Computed values

| Formula | System | Functional | Remark | avg. energy of the Zr d level in the CB (vs. VBM) [eV] | Lower edge of the resonant Zr d level in the CB with respect to the VBM [eV] | Upper edge of the Zr d level in the conduction band relative to the VBM [eV] | Electron occupancy of the resonant Zr d level in the CB [%] | Zr character of the Zr d level in the conduction band [%] |
|---|---|---|---|---|---|---|---|---|
| Zr-doped InGaZnO4 (R3m, 11.1% of Zn sites substituted, 1.4×10²¹ cm⁻³) | host crystal with unmixed Ga and Zn layers at its undoped r2SCAN lattice constants, regularly spaced neutral dopants, without spin-orbit effects | TASK on r2SCAN geometries | not checked against measurements | 5.44 | 5.33 | 5.60 | 0.0 | 67 |
| In2O3 (Ia-3) with Zr on 6.25% of the In sites (1.9×10²¹ cm⁻³) | periodic array of neutral dopants, site beside 6 O, at the undoped r2SCAN lattice, site symmetry 2, no spin-orbit coupling | TASK on r2SCAN geometries | not checked against measurements; another form is close in energy, and other methods may prefer it | 6.09 | 5.32 | 6.76 | 0.0 | 53 |
| heavily zirconium-doped β-Ga2O3 (C2/m) with dopants occupying 4.17% of the gallium sites (1.6×10²¹ atoms/cm³) | periodic supercell, dopant charge state q = 0, site next to 6 O, undoped r2SCAN cell parameters, site point group m, SOC not included | r²SCAN | not checked against measurements | 5.23 | 4.80 | 5.52 | 0.0 | 67 |
| Zr-doped InGaZnO4 (R3m, 11.1% of Ga sites substituted, 1.4×10²¹ cm⁻³) | host crystal with unmixed Ga and Zn layers at its undoped r2SCAN lattice constants, regularly spaced neutral dopants, without spin-orbit effects | HSE06 on r2SCAN geometries | not checked against measurements | 6.28 | 6.15 | 6.59 | 0.0 | 59 |
| R3m phase of InGaZnO4 with zirconium impurities occupying 6.25% of the zinc lattice sites (7.7×10²⁰ per cm³) | host crystal with unmixed Ga and Zn layers at its undoped r2SCAN lattice constants, regularly spaced neutral dopants, without spin-orbit effects | r²SCAN | not checked against measurements | 4.74 | 4.53 | 4.89 | 0.0 | 58 |
| heavily Zr-doped ZnO (P6₃mc) at a doping level of 5.9×10²⁰ cm⁻³ (1.39% of Zn replaced) | periodic neutral impurities, r2SCAN lattice of the undoped host, spin-orbit coupling neglected | TASK on r2SCAN geometries | not checked against measurements | 4.47 | 4.40 | 4.57 | 0.0 | 70 |